Simulation summary

| Formula | Symmetry | Functional | Calculated direct gap Eg^dir [eV] |
|---|---|---|---|
| Sr2CmTaO6 | Pc, #7 | HSE06 | 5.64 |